First-principles data

Within HSE06 ΔSCF on r2SCAN+rVV10 geometries, a surface Hf atom (bonded to 6 O, and to O of the adsorbate; 2.0 Å below the adsorbate-free surface's top heavy atom) beside intact adsorbed iPrOH on HfO₂(1̄11) (monoclinic, hydroxylated, 2.3 terminal OH + 2.3 bridging OH + 2.3 H₂O per nm²) (coverage 0.76 per nm²) (remark: its lab check passed, but had no case like this; its calibration, in a metal, may not carry over; less sure for a transition metal in a compound) is found to have a core-level Hf 4f7/2 binding energy (from the vacuum level of the adsorbate-free surface, calibrated to one measured line) of 21.14 eV.